First-principles data

r2SCAN predicts that the Fe3 Mn1 Zr2(10-12) surface (P6$_3$/mmc, #194) has a surface formation energy of 2.35 J m-2.

r2SCAN gives the Br40 Cd1 Hg7 Tl24(110) surface (I-4m2, #119) a surface formation energy of 0.13 J m-2.

r2SCAN predicts that the Ba1 Cu9 Si4(110) surface (I4/mcm, #140) has a surface formation energy of 1.38 J m-2.

r2SCAN+rVV10 predicts that the Ga3 N20 O56 Sc1(110) surface (I-4, #82) has a surface formation energy of 0.18 J m-2.

r2SCAN predicts that the (210) face of copper(I) arsenide (Cu$_3$As) (Pm-3m, #221) has a surface formation energy of 0.84 J m-2.

r2SCAN predicts that the (101) surface of CaAg16Mg7Ge8O32 (I-4) has a surface formation energy of 0.82 J m-2.

r2SCAN gives the As2 Cu1 Ge1(112) surface (I-42d, #122) a surface formation energy of 0.68 J m-2.

r2SCAN predicts that the As2 Ca4 S1(100) surface (I-42d, #122) has a surface formation energy of 0.68 J m-2.